crystal & system & method & remark & result \\
\hline
clean Ru(0001) surface & surface Ru atom (bonded to 9 Ru, and to O and C of the adsorbate; level with the adsorbate-free surface's top heavy atom; one of 2 alike) beside intact adsorbed RuCpEt(CO)2, surface coverage 0.99 nm⁻² & RPBE ΔSCF on r2SCAN+rVV10 geometries & its lab check passed, but had no case like this; at best metastable, as a reacted form is lower & Ru 3d5/2 BE (vs. E$_F$, one-point calibration to experiment) 279.89 eV; ΔE$_B$(Ru 3d5/2) relative to the substrate line -0.11 eV \\
bare RuAl(110) & surface Ru atom (bonded to H, 6 Al and 4 Ru, and to Cl of the adsorbate; 0.1 Å above the adsorbate-free surface's top heavy atom) beside reacted HCl (split into Cl (on Al and Ru) and H (on Ru)), coverage 1.00 per nm² & r2SCAN ΔSCF on r2SCAN+rVV10 geometries & its lab check passed, but had no case like this; its calibration, in a metal, may not carry over; other products may be lower & Ru 3d5/2 BE (vs. E$_F$, one-point calibration to experiment) 278.79 eV \\